DFT results

Ti on Mg's site next to a vacancy of O in MgO (Fm-3m) (in its lowest form at each charge) was studied in hybrid DFT (HSE06) (remark: the supercell may bias an open shell's anisotropy; not checked against measurements), where its algebraically smallest eigenvalue of P$_{ij}$, the elastic dipole tensor, in the +1 charge state with E$_F$ at the valence-band edge (positive if the crystal expands) equals 1.9 eV, its intermediate principal double-force moment of the defect (elastic dipole, positive = expansive), charge +1, Fermi level at the top of the valence band equals 4.2 eV and its highest principal component of the elastic dipole tensor, P$_{max}$ (charge state +1, Fermi level at the valence band maximum, positive for expansion of the host) equals 4.3 eV.
Within hybrid DFT (HSE06), a substitutional Y impurity at the Zr site next to the H interstitial in m-ZrO$_2$ (in its lowest form at each charge) (remark: not checked against measurements) is found to have a minimum principal component of the elastic dipole tensor for q = 0 (positive = expansive) of 5.1 eV, an intermediate eigenvalue of the elastic dipole tensor in charge state 0 (positive for lattice expansion) of 9.0 eV and a highest principal component of the elastic dipole tensor, P$_{max}$ (charge state 0, positive for expansion of the host) of 14.0 eV.